Calculated properties

the surface reaction ZrHI3* → ZrI3* + H* on aluminum-terminated D023-ZrAl3(110) was studied in RPBE//rev-vdW-DF2 (remark: this method puts whole depositions too far uphill), where its energy change of the surface reaction, each species adsorbed on its own equals 0.37 eV.
Within HSE06-D3(BJ)//r2SCAN+rVV10, the reaction O-SiH2(NEt2)* + OH → O-SiH2(NEtCHMe)* + H2O (hydrogen abstraction by a radical; following O-H* + SiH2(NEt2)2 → O-SiH2(NEt2)* + HNEt2; the grafted Si is bonded to one O of the surface) on α-cristobalite SiO2(101) with 4.9 single silanols per nm² (1.63 nm² cell) (remark: not checked against measurements) is found to have a reaction energy with reactants and products at infinite separation of -1.12 eV, a reaction energy from isolated reactants to adsorbed products (before desorption) of -1.34 eV and an energy change on desorption of the product molecule (adsorbed → gas) of 0.22 eV.
Within RPBE//rev-vdW-DF2, the reaction NiO(tmeda)* → NiO* + tmeda* on Ni(111) (tmeda: tetramethylethylenediamine) (remark: this method puts whole depositions too far uphill) is found to have an energy change of the surface reaction, each species adsorbed on its own of 1.65 eV.
the reaction Rh(MeCp)(chd)* + O* → Rh(cyclo[C(CH2)CHCHCHCH])(chd)* + OH* on Rh(100) (chd: 1,3-cyclohexadiene) was studied in r2SCAN+rVV10//rev-vdW-DF2 (remark: this method puts whole depositions too far uphill; an adsorbed state has a lower form, perhaps behind a barrier; an adsorbate's ring lies on the surface, and has nearly left its metal), where its energy change of the surface reaction, each species adsorbed on its own equals -3.45 eV.
Within RPBE//r2SCAN+rVV10, the reaction SiH3CH3(g) → SiH2CH3* + H* (dissociative adsorption) at two neighbouring top atoms (bare Si and bare Si) on otherwise H-covered 4H-SiC(0001) (0.98 nm² cell) (remark: not checked against measurements; its electronic state is in doubt) is found to have an energy of the product relative to the separated reactants of -2.19 eV.
The etch step (*N)2SiF2 + HCl(g) → (*N)SiClF2 + *NH (HCl breaking the Si-N back bond; once the site has reacted with 1 HF) on β-Si3N4(10-10) with 4.5 NH2 and 4.5 NH per nm² (1.32 nm² cell) was studied in r2SCAN+rVV10 (remark: not checked against measurements), where its E(product) − E(separated reactants) equals -0.43 eV.
Within r2SCAN+rVV10//rev-vdW-DF2, the reaction RuF5* + H* → RuF4* + HF* on the Al/Ru-terminated RuAl(110) surface (remark: this method puts whole depositions too far uphill; the energy of spin polarization is rev-vdW-DF2's; the slab's lower magnetic state isn't used) is found to have an energy change of the surface reaction, each species adsorbed on its own of 0.42 eV.
the NiSi(010) surface step CH3CH2CH3(ad) → CH3CHCH3(ad) + H(ad) (Ni/Si-terminated, cell edges b < a < c) was studied in r2SCAN+rVV10//rev-vdW-DF2 (remark: not checked against measurements), where its energy change of the surface reaction, each species adsorbed on its own equals -0.78 eV.
The etch step *Zn + *OH + HBr(g) → *Zn-Br + H2O(g) (HBr turning OH into H2O) on hydroxylated wurtzite ZnO(10-10), with 3.0 terminal OH, 3.0 bridging OH and 3.0 H2O per nm² (1.34 nm² cell) was studied in rev-vdW-DF2//r2SCAN+rVV10 (remark: not checked against measurements), where its ΔE_rxn with reactants and products at infinite separation equals -0.95 eV, its reaction energy from separated reactants to adsorbed products equals -1.40 eV and its energy required to desorb the volatile reaction product equals 0.44 eV.
Within rev-vdW-DF2, conversion of Ir(acac)* and O* into Ir* and CH3C(O)2CHC(CH3)O* on an Ir(100) slab (acac: acetylacetonate) (remark: this method puts whole depositions too far uphill) is found to have an energy change of the surface reaction, each species adsorbed on its own of 0.42 eV.
Within rev-vdW-DF2, the reaction Mo(Cp)* → Mo(cyclo[CCHCHCHCH])* + H* on Si-terminated Mo5Si3(110) (remark: this method puts whole depositions too far uphill) is found to have an energy change of the surface reaction, each species adsorbed on its own of 0.58 eV.
The reaction Zr-O + H2 → Zr-H + H-O of one molecule with one Zr-O bond in glassy Zr2Al2O7 (at one 2.12 Å bond picked for a low transition state, with the attacked Zr bonded to 6 O, and the leaving O to 2 Al and 1 Zr at angles of 108° and 130° to the bond) was studied in r2SCAN on r2SCAN+rVV10 geometries (remark: the same calculation in r2SCAN+rVV10 missed its lab check on reaction energies; a learned potential made the glass; other bonds change too; the search is unsure in glasses with a metal; the attacked bond doesn't fully break), where its energy change on reaction, starting from the free gas and the gas-free glass (negative when favoured) equals 1.27 eV.
Within rev-vdW-DF2, the reaction Ni(CH2CHCH2)(CH2CHCH)* → Ni(CH2CHCH2)* + CH2CHCH* on Al-terminated Ni2Al3(10-11) (remark: this method puts whole depositions too far uphill) is found to have an energy change of the surface reaction, each species adsorbed on its own of -0.05 eV.
Within r2SCAN+rVV10//rev-vdW-DF2, CO* dissociation to C* and O* on the Hf/N termination of HfN(100) (remark: not checked against measurements) is found to have an energy change of the surface reaction, each species adsorbed on its own of -0.60 eV.
The etch step (*Si)(*SiH)2SiH + Br(g) → (*Si)(*SiH)2Si• + HBr(g) (Br• taking H) on Si(110), with one H on each top Si atom (1.25 nm² cell) was studied in rev-vdW-DF2//r2SCAN+rVV10 (remark: not checked against measurements; without the halogen atom's spin-orbit coupling), where its ΔE_rxn with reactants and products at infinite separation equals -0.52 eV and its reaction energy from separated reactants to adsorbed products equals -0.89 eV.
the reaction Ru(dmbd)(CO)3* → Ru(CH3C(CH)C(CH2)CH3)(CO)3* + H* on Ru(10-15) (dmbd: 2,3-dimethylbutadiene) was studied in RPBE//rev-vdW-DF2 (remark: this method puts whole depositions too far uphill), where its energy change of the surface reaction, each species adsorbed on its own equals -0.88 eV.
the conversion of MoNF5* and H* to MoNF4* and HF* on the mixed Mo–N termination of β-Mo2N(001) was studied in rev-vdW-DF2 (remark: this method puts whole depositions too far uphill), where its energy change of the surface reaction, each species adsorbed on its own equals 0.01 eV.
SiBrN(CH3)2* dissociation into N(CH3)2* + SiBr* on the silicon-terminated (210) surface of HfSi (b < c < a setting) was studied in RPBE//rev-vdW-DF2 (remark: not checked against measurements), where its energy change of the surface reaction, each species adsorbed on its own equals 0.22 eV.
Si2H6* → SiH3SiH2* + H* on Si-precovered Co/Si-terminated CoSi(100) (13.7 Si/nm²) (1.17 nm² cell) was studied in r2SCAN+rVV10//rev-vdW-DF2 (remark: not checked against measurements; the slab's lower magnetic state isn't used), where its energy change of the surface reaction, each species adsorbed on its own equals -1.13 eV.
The reaction Hf-O + HCl → Hf-Cl + H-O of one molecule with one Hf-O bond in glassy Hf2Si2O5N2 (at one 2.33 Å bond picked as typical, with the attacked Hf bonded to 5 O and 3 N, and the leaving O to 1 Si and 2 Hf at angles of 92° and 100° to the bond) was studied in r2SCAN on r2SCAN+rVV10 geometries (remark: the same calculation in r2SCAN+rVV10 missed its lab check on reaction energies; a learned potential made the glass; other bonds change too; the search is unsure in glasses with a metal; the molecule falls apart with no barrier; includes a lasting rearrangement of the glass), where its energy change on reaction, starting from the free gas and the gas-free glass (negative when favoured) equals 0.61 eV.
the surface reaction ZrI4* + SiI3* → ZrI3* + SiI4* on the Si-terminated ZrSi2(021) surface (axes c < a < b) was studied in optB88-vdW//rev-vdW-DF2 (remark: this method puts whole depositions too far uphill), where its energy change of the surface reaction, each species adsorbed on its own equals 0.33 eV.
Within RPBE//rev-vdW-DF2, the surface reaction CHNH* → CH* + NH* on η2 CuAl(001) (Al/Cu termination, b < c < a setting) (remark: not checked against measurements) is found to have an energy change of the surface reaction, each species adsorbed on its own of 0.22 eV.
Within rev-vdW-DF2, the reaction CH3CNH* → CH2CNH* + H* on Pt(111) (remark: not checked against measurements) is found to have an energy change of the surface reaction, each species adsorbed on its own of 0.54 eV.
Within optB88-vdW//rev-vdW-DF2, oxygen transfer to the surface (CO2* → CO* + O*) on tetragonal MoSi2(112) with Si termination and an initial O adatom density of 12.1 nm⁻² (1.24 nm² cell) (remark: not checked against measurements; the surface itself rearranges; the layer rearranges into a higher form than its reference, and a lower one may exist; the layer has a lower arrangement that the search missed; may include a further rebuilding of the surface) is found to have an energy change of the surface reaction, each species adsorbed on its own of -0.46 eV.
the elementary step CoH* → Co* + H* on Co/Si-terminated CoSi2(110) was studied in r2SCAN+rVV10//rev-vdW-DF2 (remark: this method puts whole depositions too far uphill), where its energy change of the surface reaction, each species adsorbed on its own equals -0.18 eV.
Within rev-vdW-DF2//r2SCAN+rVV10, the etch step *TaO + *Cl → TaOCl(g) (the Ta is an adatom, and takes Cl from the terrace) on Ta(110) with a terrace Cl density of 4.9 per nm² (1.23 nm² cell) (remark: not checked against measurements; its electronic state is in doubt) is found to have a ΔE_reaction (product adsorbed, most stable form found) of -0.23 eV.
The ligand transfer F* + SiCl4 → Cl* + SiFCl3, which hands Cl to a top Zr atom (originally bonded to 5 F and 3 O; already with 1 Cl in place of as many F) on fluorinated monoclinic ZrO2(-111), with 18.0 F per nm² (1.33 nm² cell) was studied in r2SCAN+rVV10 (remark: not checked against measurements; the product has a lower form; the starting surface has a lower form; the surface is metastable, as it has a lower form), where its ΔE (separated reactants → separated products) equals 1.16 eV and its energy of the desorbed gaseous product relative to its adsorbed state equals 0.97 eV.
The reaction O-H* + O-W(NtBu)2(NMe2)* → (O)2W(NtBu)2* + HNMe2 (later ligand exchange; following O-H* + W(NtBu)2(NMe2)2 → O-W(NtBu)2(NMe2)* + HNMe2; the grafted W is bonded to one O and two OH of the surface) on hydroxylated α-Al2O3(0001) slab carrying 15.3 bridging OH groups per square nanometre (1.37 nm² cell) was studied in rev-vdW-DF2//r2SCAN+rVV10 (remark: not checked against measurements; other bonds change too), where its reaction energy to the separated products equals 1.56 eV and its energy change on desorption of the product molecule (adsorbed → gas) equals 1.65 eV.
the elementary step SiHI* → SiH* + I* at the Si/Ti-terminated (0001) surface of Ti5Si3 was studied in RPBE//rev-vdW-DF2 (remark: not checked against measurements; the program warned about an electronic state), where its energy change of the surface reaction, each species adsorbed on its own equals -0.88 eV.
Within rev-vdW-DF2, the CH3NCHCCH2* → CH2CCHNCH2* + H* step on a θ-CuAl2(101) slab with mixed Al/Cu termination (remark: not checked against measurements) is found to have an energy change of the surface reaction, each species adsorbed on its own of 0.71 eV.
Within rev-vdW-DF2, the reaction Ti(NH3)CpCl* → Ti(HCl)(NH2)(Cp)* on N/Ti-terminated TiN(100) (remark: this method puts whole depositions too far uphill) is found to have an energy change of the surface reaction, each species adsorbed on its own of 2.89 eV.
the reaction Rh(CO)* → Rh* + CO* on Si-terminated MnP-type RhSi(011) (axes b < a < c) precovered with 2.5 Cl per nm² (1.58 nm² cell) was studied in optB88-vdW//rev-vdW-DF2 (remark: this method puts whole depositions too far uphill), where its energy change of the surface reaction, each species adsorbed on its own equals 0.75 eV.